hexagonal Be₃B₂N in #187
functional: a learned potential, quasi-harmonic to first order, on a structure that the potential relaxed and DFT didn't
linear thermal expansion coefficient αc at 300 K calculated with a machine learning interatomic potential: 6.2 ×10⁻⁶ K⁻¹

ZrCoC2 in Amm2
functional: a learned potential, quasi-harmonic to first order, on a structure that the potential relaxed and DFT didn't
linear thermal expansion coefficient αc at 300 K calculated with a machine learning interatomic potential: 7.1 ×10⁻⁶ K⁻¹

LiLuPd2 in Fm-3m
functional: a learned potential, quasi-harmonic to first order, on a structure that the potential relaxed and DFT didn't
linear thermal expansion coefficient αc at 300 K calculated with a machine learning interatomic potential: 13.9 ×10⁻⁶ K⁻¹

trigonal Al₆YSiP₈ in #156
functional: a learned potential, quasi-harmonic to first order, on a structure that the potential relaxed and DFT didn't
linear thermal expansion coefficient αc at 300 K calculated with a machine learning interatomic potential: 3.4 ×10⁻⁶ K⁻¹